Calculated properties

formula, symmetry, case, method, average outward displacement of the defect's nearest neighbors [Å], largest displacement magnitude among host-lattice atoms [Å]
Ni₅PdSe₈, I4̄m2, "neutral palladium on the selenium site (next to 4 Ni), 28-atom cell", DFT-r2SCAN, 0.129, 0.330
Al₄As₇Ga₄Sb, Cm, "neutral arsenic vacancy (site 7 of 7), 32-atom cell", DFT-r2SCAN, -0.202, 0.878
La₄Pt, I4/m, "neutral lanthanum vacancy, 25-atom cell", DFT-r2SCAN, -0.022, 0.691
Pb7SnS6Se2, P-1, "neutral Pb vacancy (next to 3 S and 3 Se), 32-atom cell", DFT-HSE06, 0.117, 0.372
AgF₆TlV, F4̄3m, "neutral thallium vacancy, 36-atom cell", DFT-r2SCAN, 0.100, 0.138
ordered FeGa₀.₅Al₀.₅, Pm3̄m, "neutral iron on the gallium site (site 2 of 2), 32-atom cell", DFT-r2SCAN, 0.065, 0.323
Ga₅InP₆, P4̄m2, "neutral gallium on the phosphorus site (site 2 of 3), 24-atom cell", DFT-r2SCAN, 0.073, 0.123
Ba4Ag2Ga, R-3m, "neutral Ba vacancy (13-fold site), 28-atom cell", DFT-r2SCAN, -0.055, 0.396